{"formula": "RuHfBaO6", "sg": "P312", "xc": "r2SCAN", "5p-projected electron count per Ba site in the occupied bands": 5.9, "normalized first moment of the occupied Ba 5p projected density of states about the VBM [eV]": -10.91, "5d-projected electron count per Hf site in the occupied bands": 1.7, "normalized first moment of the occupied Hf 5d projected density of states about the VBM [eV]": -3.69, "4d-projected electron count per Ru site in the occupied bands": 5.4, "normalized first moment of the occupied Ru 4d projected density of states about the VBM [eV]": -4.93}
{"formula": "Zn7Mg4Sc", "sg": "P3m1", "xc": "r2SCAN", "bare Drude plasma energy [eV]": 4.19, "lowest of the three principal unscreened plasma energies [eV]": 3.93, "energy of the lowest plasmon mode [eV]": 12.30, "plasmonic FOM (−Re ε/Im ε) at 633 nm": 0.53, "solar-weighted absorptance of an optically thick sample [%]": 27, "visible light transmittance of a 10 nm film [%]": 13}
{"formula": "Mg4SiS6", "sg": "Cc", "xc": "r2SCAN", "C11 [GPa]": 70.5, "C12 [GPa]": 31.7, "C13 [GPa]": 23.5, "C22 [GPa]": 57.9, "C23 [GPa]": 28.3, "C33 [GPa]": 74.1}
{"formula": "C6H8N2O2S2", "sg": "P21/c", "xc": "r2SCAN+rVV10", "hole eff. mass (b direction) [m0]": 1.0, "hole effective mass along a [m0]": 6.3}
{"formula": "Rh2SiSb", "sg": "P2_1/m", "xc": "r2SCAN", "PDOS(EF) of rhodium 4d orbitals per eV per atom of Rh": 0.17, "PDOS(EF) of silicon 3p orbitals per eV per atom of Si": 0.11, "PDOS(EF) of antimony 5s orbitals per eV per atom of Sb": 0.033, "PDOS(EF) of antimony 5p orbitals per eV per atom of Sb": 0.15}
{"formula": "ordered Mg0.5Cd0.5Br2", "sg": "C2/m", "xc": "r2SCAN+rVV10", "volume per atom [Å³ per atom]": 27.7}
{"formula": "SnZn2Ca2", "sg": "Immm", "xc": "r2SCAN", "NN Zn–Zn separation [Å]": 2.42, "shortest Zn–Sn distance [Å]": 2.77, "shortest Ca–Zn distance [Å]": 3.19}
{"formula": "ordered ScHf0.75Zr0.25", "sg": "C2/m", "xc": "r2SCAN", "magnetic moment [Bohr magnetons per atom]": 0.15}